formula	symmetry	method	calculated minimum direct energy gap [eV]	calculated band gap with SOC [eV]
LaAsS	P21/m, No. 11	hybrid DFT (HSE06)	0.40	0.39